Calculated properties

## AlGeSbO6 (P42nm)
GLLB-SC results
computed Eg (GLLB-SC): 4.22 eV

## CaPbCdF6 (P-3m1)
GLLB-SC results
computed Eg (GLLB-SC): 5.11 eV